Calculated properties

crystal; case; theory; remark; result
AlN(10-10) slab with a single H adsorbed on every top-layer N and a single NH2 on every top-layer Al; "band of the Hf-N stretch of N bonded to two C and Hf (mixed with the rock of CH3 bonded to N; 2 modes per cell) at the reacting site after the step N-H* + Hf(NMe2)4 → N-Hf(NMe2)3* + HNMe2, 0.9 nm² per periodic cell"; PBEsol; the product may have lower forms; mean length of the stretching bonds 2.056 Å
α-cristobalite SiO2(101) surface with 4.9 single silanol groups per nm²; band of the O-H stretch of weakly hydrogen-bonded OH bonded to Si and Zr (one mode per cell) at the reacting site after the step Zr-O-H* + HfCl4 → Zr-O-HfCl3* + HCl (earlier: ZrCl4 binds at O-H and loses Cl as HCl, then H2O replaces the grafted group's Cl with OH, releasing HCl (three times)), 1.6 nm² per periodic cell; rev-vdW-DF2; "not checked against measurements; the product may have lower forms"; infrared intensity (per cell, field normal to the surface) 8.7 km/mol
AlN, layered hexagonal, buckling suppressed by constraint, cation-site dopants Zn (16.7%) and Zr (16.7%); in-plane cell vectors of the wurtzite phase's (0001) plane scaled by -3% biaxial strain, one special quasi-random Al32Zn8Zr8N48 cell; HSE06 on r²SCAN+rVV10 geometries; not checked against measurements; energy relative to the wurtzite film 505.0 meV per formula unit
amorphous 5:1:6 indium-gallium-zinc oxide; "O atom (neighbours Zn at 1.90 Å (which has 3 O), Zn at 1.97 Å (4 O), Zn at 2.04 Å (5 O), In at 2.48 Å (5 O); 2.96 Å from the defect) at interstitial H (charge -1; as H on metal; nearest metals Zn at 1.7 Å, In at 1.9 Å, Zn at 2.2 Å, Zn at 3.3 Å and Zn at 3.3 Å)"; r2SCAN; "not checked against measurements; a learned potential made the glass; usually not the lowest form at this charge; without the cell's charged background, about 0.2 eV higher per unit of positive charge; with the core hole its sign may differ"; "initial-state O 1s binding-energy shift (relative to its element's mean in the defect-free film) -0.18 eV; initial-state O 1s binding-energy shift (relative to the same atom without the defect) -0.72 eV"